Crystal	Space group	System	Method	Remark	Result
monoclinic gallium chromium oxide (GaCrO3)	C2/c, #15	-	r²SCAN+U	-	shear modulus 60 GPa; Young's modulus 161 GPa
tetragonal Fe2Al3 intermetallic	I4/mmm, #139	-	r²SCAN	-	bulk modulus 123 GPa
defect chalcopyrite cadmium thiogallate	-	temperature: 300	r²SCAN	-	lattice thermal conductivity in its best direction at 300 K by the Boltzmann equation in r2SCAN 7.61 W/(m K); mean lattice thermal conductivity with one isotope of each element at 300 K by the Boltzmann equation in r2SCAN 7.66 W/(m K); share of the heat-carrying phonons' scattering that is by four-phonon collisions at 300 K by the Boltzmann equation in r2SCAN 11.3 %; free path beyond which half of the heat is carried at 300 K by the Boltzmann equation in r2SCAN 131.0 nm; lattice thermal conductivity along a at 300 K by the Boltzmann equation in r2SCAN 7.39 W/(m K); lattice thermal conductivity along b at 300 K by the Boltzmann equation in r2SCAN 7.39 W/(m K)
Zn3BeTe4	I-42m	-	a fit to the RPA's screening (on r²SCAN's bands)	-	inverse range of the screening 1.18 Å⁻¹
DyAl3(BO3)4	R32	-	HSE	4f levels left out	theoretical band gap 7.48 eV
orthorhombic InO14P4Sb	Pna21, #33	(010) facet	r²SCAN	perhaps lowered by a distortion	surface energy 0.92 J/m²
delafossite AgLuO2	R-3m, #166	-	r²SCANh	-	formation energy -2.49 eV per atom
tetragonal ScAgAl2 intermetallic	P4/mmm, #123	(111) facet	r²SCAN	-	work function 3.77 eV